Simulation summary

CsRb3Gd4O8 (R-3m, no. 166) was studied in DFT-HSE06, where its elastic Debye temperature equals 330.5 K.
Within DFT-r2SCAN, Cr2Ta2C3 (C2/m, no. 12) is found to have an elastic Debye temperature of 585.9 K.